First-principles data

We ran DD-PBE0 on HSE06 geometries on N on O's site next to N on O's site in InGaZnO4 (space group P2/m) (Ga and Zn ordered in rows, charge +3, spin 1/2, on the O site with 2 Ga and 2 Zn at a mean 1.99 Å and the O site with 1 Ga and 3 In at a mean 2.15 Å, about Cs symmetry, nucleus: In with 6 O at 2.10 to 2.40 Å and 1 N at 2.35 Å, 2.35 Å from the atom with the most spin) (remark: the isotropic part lacks core polarization) and found that its isotropic ¹¹⁵In hyperfine coupling a is 112 MHz and its axial ¹¹⁵In hyperfine coupling b (A∥ = a + 2b) is 18.9 MHz.
When carbon incorporated on the silicon sublattice complexed with an interstitial hydrogen atom in β-Si3N4 (net spin 1 μB at charge -2 and 0 μB at charge -3, in a metastable form at charge -2) is calculated with HSE06 (remark: one charge is never the lowest (negative U)), the transition level above valence band (-2/-3) is 3.77 eV and the transition level below conduction band (-2/-3) is 2.00 eV.
We ran HSE06 on r2SCAN+rVV10 geometries on Sc/Nb co-doped orthorhombic Pbcn HfO2 with 12.5% Sc and 12.5% Nb on the cation sites (stress-free, one quasi-random Hf24Sc4Nb4O64 cell) (remark: not checked against measurements) and found that its computed band gap (counting any defect levels) is 5.13 eV.
When a Ga atom (bonded to 4 O; 3.44 Å from the defect) at an O vacancy holding one H (charge -1; as H on metal; the missing O was bonded to 3 Ga; nearest metals Ga at 1.6 Å, Ga at 1.9 Å, Ga at 2.4 Å, Ga at 3.2 Å and Ga at 3.5 Å) in amorphous form of Ga2O3 is calculated with LAK on r2SCAN geometries (remark: such values missed their lab check; a learned potential made the glass; metals trap two of the electrons, and in HSE06 such forms are almost never as stable as charge +1), the quadrupole coupling C_Q of ⁷¹Ga is 19.5 MHz.
We ran HISS on an interstitial O2 molecule in amorphous In-Ga oxide (In:Ga = 1:2) (mean over sites beside voids) (remark: a learned potential made the glass; not checked against measurements, and a related check on crystals missed) and found that its effective correlation energy U is 0.31 eV.
We ran one-shot HSE06 on r2SCAN+rVV10 orbitals and geometries on a free-standing (011) film of 8 cation layers cut from polar orthorhombic (Pca21) ZrO2 (polar axis c, with 1 HCl taken up on each face per 38 Å² cell) (remark: not checked against measurements; it may have no barrier to the lower form; sensitive to the arrangement of H; only metastable; the k-mesh can miss a band edge) and found that its ionisation energy (polarization's positive face) is 7.04 eV, its ionisation energy (polarization's negative face) is 8.87 eV, its electron affinity (polarization's positive face) is 3.07 eV, its electron affinity (polarization's negative face) is 4.90 eV and its computed band gap (counting any surface states) is 3.97 eV.
We ran r2SCAN on phosphorus incorporated on the zinc sublattice in wurtzite ZnO (charge +3, C3v symmetry, local vibrational mode: the 2nd highest of 3 found about its light atoms, mainly a stretch of O-P) (remark: its lab check passed, but had no case like this; further local modes may be missing) and found that its harmonic wavenumber is 922 cm-1 and its harmonic wavenumber (¹⁸O in place of ¹⁶O at an O 1.57 Å from the defect's P) is 907 cm-1.
We ran rev-vdW-DF2 on r2SCAN+rVV10 geometries on the reaction Si-CH3 + HBr → Si-Br + CH4 of one molecule with one Si-CH3 bond in hydrogenated a-SiCN containing 39 atom % H (Si36N22C28H54 supercell) (at one 1.87 Å bond picked for a low product, with the attacked Si bonded to 2 N and 2 C, and the leaving C to 3 H and 1 Si at angles of 110°, 111° and 113° to the bond) (remark: the same calculation in r2SCAN+rVV10 missed its lab check on reaction energies; the glass is a bond-switching model) and found that its reaction energy (from the free gas and the empty glass, with the by-product removed to the gas, negative if favourable) is -1.31 eV.
When the Mo(CO)* ⟶ Mo* + CO* dissociation on the Si-terminated (110) facet of Mo3Si is calculated with r2SCAN+rVV10//rev-vdW-DF2 (remark: this method puts whole depositions too far uphill), the reaction energy (each species adsorbed separately) is 0.14 eV.
When carbon incorporated on the silicon sublattice complexed with nitrogen incorporated on the oxygen sublattice in α-quartz SiO2 (charge -1, C1 symmetry, local vibrational mode: the highest of 4, shared by the defect's C and N) is calculated with r2SCAN (remark: the structure may be metastable in r2SCAN), the share of the mode's kinetic energy (on the defect's N) is 0.60, the share of the mode's kinetic energy (on the defect's C) is 0.29 and the angle of the motion from the c axis (for the defect's N) is 48 degrees.
We ran ωB97M-V//ωB97X-D3(BJ) on the breakup of the free negative ion CF3O⁻ into COF2 and F⁻ fragments (parent molecule: trifluoromethoxy radical) (remark: not checked against measurements) and found that its dissociation energy at 0 K is 2.19 eV.
When ion-pair production in the gas phase (e + AlHF2 → AlHF⁺ + F⁻ + e) is calculated with ωB97M-V//ωB97X-D3(BJ) (remark: not checked against measurements), the thermochemical threshold energy at 0 K is 11.08 eV.
When the monocation [Ce(OH)2(H2O)5]⁺ in water solution (distorted capped trigonal prismatic, doublet) is calculated with ωB97M-V/SMD//B3LYP-D4 with no outer waters, the lowest Wiberg bond order from Ce to hydroxide is 0.78, the highest Wiberg bond order from Ce to hydroxide is 0.80, the lowest Wiberg bond order from Ce to water is 0.22 and the highest Wiberg bond order from Ce to water is 0.28.
We ran HSE06 on Co2NiS4 (space group Fd-3m, #227) (r2SCAN structure) and found that its mean Fermi velocity is 4.56 ×10⁵ m/s.
When an O atom (bonded to 1 In and 3 Zn at 1.91 to 2.13 Å) in amorphous In-Ga-Zn oxide (In:Ga:Zn = 1:1:2) (defect-free, quenched sample 5) is calculated with LAK on r2SCAN geometries (remark: such values missed their lab check; a learned potential made the glass), the quadrupole coupling C_Q of ¹⁷O is -2.25 MHz.
When niobium incorporated on the indium sublattice in zinc-blende InAs is calculated with HSE06 (remark: spin-orbit coupling matters here, and is left out; less sure for a partly filled d or f shell; a charge may not be stable; this method missed its lab check), the transition level above valence band (+2/+1) is 0.03 eV and the transition level below conduction band (+2/+1) is 0.40 eV.
When Me-amd loss from adsorbed Al(Me-amd)(CH3)2, giving Al(CH3)2* + Me-amd*, on Al/Co-terminated CoAl(110) (Me-amd: N,N'-dimethylacetamidinate) is calculated with rev-vdW-DF2 (remark: the barrier may be far too high, as the path may not begin at the reactant's lowest pose), the Al-N distance in the transition state (breaking bond) is 2.54 Å, the magnitude of the transition state's imaginary frequency (rigid slab) is 43 cm-1, the net Bader charge on the adsorbate in the transition state is -0.23 e and the zero-point correction to the forward barrier is 0.04 eV.
When gaseous PtCl2(CO)2 (10 Pa in 100 Pa of N2) is calculated with unimolecular rate theory on r2SCAN-D4//PBE0-D3(BJ) (remark: the same calculation in ωB97M-V missed its lab check on main-group rates), the log10 of an upper bound on the total one-step unimolecular decomposition rate in s⁻¹ (100 °C) is -8.7, the log10 of an upper bound on the total one-step unimolecular decomposition rate in s⁻¹ (200 °C) is -3.8, the log10 of an upper bound on the total one-step unimolecular decomposition rate in s⁻¹ (300 °C) is -0.8, the log10 of an upper bound on the total one-step unimolecular decomposition rate in s⁻¹ (400 °C) is 1.1 and the temperature at which an upper bound on the total one-step unimolecular decomposition rate reaches 0.01 s⁻¹ is 255 °C.
We ran transition-state theory on rev-vdW-DF2//r2SCAN+rVV10 on the reaction MoCp2H2 → MoH(C5H5)2* + H* (MoCp2H2 = bis(cyclopentadienyl)dihydridomolybdenum) on clean C54-TiSi2(001) (1.57 nm² cell, gas at 10 Pa) (remark: this method missed its lab check on sticking probabilities; a higher saddle may lie on the way; the slab has a lower form) and found that its log10 of the reaction probability per collision (250 °C) is 0.0.
We ran RPBE on fluorine at the coincidence-lattice interface of rhodium (111) with the nitrogen-terminated (111) face of TiN (one solute atom per 1.00 nm², matched at 16:13 surface cells, rotated by 13.9°, TiN strained by -0.4% and -0.4%) (remark: not checked against measurements; an idealized interface, with no sites tried inside the TiN; a lower, rearranged form isn't counted) and found that its segregation energy from a substitutional site in bulk Rh (negative if bound) (most stable site) is -1.65 eV.
We ran r2SCAN on one impact of a neutral 25 eV Ar atom on H-Si(100)(2×1) with one Si-H bond on each dimer atom (incident along the normal, on a line that passes 0.35 Å from H 1.4 Å above the top and 0.28 Å from Si at the top, slab at 0 K) (remark: not checked against measurements; a longer run might end differently; one trajectory, not a mean) and found that its lasting energy change (of the relaxed slab and whatever left it, at rest, over the untouched slab and the free projectile) is 2.67 eV.
We ran r2SCAN on phosphorus incorporated on the oxygen sublattice in monoclinic HfO2 (space group P21/c, #14) (on the O site with 4 Hf neighbours at a mean 2.20 Å, net spin 0 μB at charge +5 and 1 μB at charge +4, in a metastable form at charge +5) (remark: it has rearranged away from the named sites; one charge is never the lowest (negative U); an unsure charge correction; the host also self-traps holes; such energies were too low in their lab check) and found that its vertical photoionization energy (hole release from charge +5) is 3.70 eV.
We ran HSE06 on an interstitial H2 molecule in amorphous In2O3 (mean over sites beside voids, Fermi level at the conduction band minimum, against H2 gas) (remark: a learned potential made the glass; not checked against measurements) and found that its formation energy (charge 0, where H2 stays whole) is 0.25 eV.
We ran rev-vdW-DF2 on a lone O adatom on the bare (001) facet of tetragonal W2N (isotypic with β-Mo2N) (remark: the surface is metastable, as it has a lower form) and found that its distance to the nearest W atom (at the easiest hop's saddle) is 1.98 Å, its height above the clean surface's outermost atom (at the easiest hop's saddle) is 0.94 Å, its Bader charge (at the easiest hop's saddle) is -1.07 e and its magnitude of its Hirshfeld spin moment (at the easiest hop's saddle) is 0.00 μB.